Computed values

When the ligand transfer F* + Hhfac → hfac* + HF, which hands hfac to a top Zr atom (originally bonded to 5 F and 3 O) on m-ZrO2(-111) fluorinated to 18.0 F per nm² (cell area 1.33 nm²) is calculated with HSE06-D3(BJ)//r2SCAN+rVV10 (remark: r2SCAN+rVV10 missed its lab check on barriers; a lower path may exist; includes a rearrangement after desorption; the starting site has a lower form; the surface is metastable, as it has a lower form), the overall energy barrier, desorption included (largest energy rise from any state to any later state) is 1.17 eV.
When L12 Sn3La is calculated with PBEsol (remark: not checked against measurements; the lattice has imaginary phonons at 295 K in one or more functionals), the product of bulk resistivity and electron mean free path, ρ₀λ, for constant mean free path is 9.30 ×10⁻¹⁶ Ω m².
When Al substituting for Ru at the Σ5 (310)[001] symmetric tilt grain boundary in CsCl-type RuAl (substituting for Ru 1.7 Å from the boundary plane, one antisite atom per 0.84 nm²) is calculated with r²SCAN (remark: not checked against measurements), the bulk-to-segregation-site energy difference for the solute, substitutional in bulk RuAl as reference (negative = exothermic segregation) is 0.06 eV.
When a single Cu adatom on the Ta_0.75Sb_0.25 top layer of Ta(110) is calculated with r2SCAN+rVV10 (remark: probably depends on the cell's size; the added element's arrangement is assumed), the energy change on exchange with a top-layer atom is -0.560 eV.
When bis(diethylamino)silane adsorbed on W(110) (clean surface) (1.13 nm² surface unit cell, gas-phase pressure of 10 Pa) is calculated with transition-state theory on rev-vdW-DF2//r2SCAN+rVV10 (remark: this method missed its lab check on desorption; crowded by its periodic images), the log10 of the equilibrium fractional coverage of the molecular (non-dissociated) precursor state at 250 °C, ignoring its reactions is 0.0.
When the surface reaction CCHCHCHC_ads → CHCHC_ads + CHC_ads over Ru(10-11) is calculated with non-spin-polarized r2SCAN+rVV10//rev-vdW-DF2 (remark: the same calculation in rev-vdW-DF2 missed its lab check; these minima needn't be the lowest), the forward activation energy from the local minimum immediately preceding the transition state is 1.102 eV and the reverse activation energy relative to the adjacent product-side local minimum is 0.481 eV.
When SiMe3Cl adsorbed on fluorinated bixbyite In2O3(111), with 3.4 bridging F per nm² (coverage 0.56 per nm², reacted: split into SiC3H9F (with F from the surface, unbound) and Cl (on In), 1 Si-Cl bond opened) is calculated with RPBE-D3//r2SCAN+rVV10 (remark: not checked against measurements; other products may be lower), the reactive adsorption energy E_ads vs. gas-phase adsorbate (more negative = stronger binding) is -1.62 eV.
We ran PBE0-D3(BJ)//ωB97X-D3(BJ) on the reactant complex of the gas-phase ligand exchange BBr3 + SiH3N(CH3)2 → BBr2N(CH3)2 + SiH3Br (singlet) (remark: not checked against measurements) and found that its enthalpy minus the summed enthalpies of the isolated reactants, all at 298 K is -112.7 kJ/mol.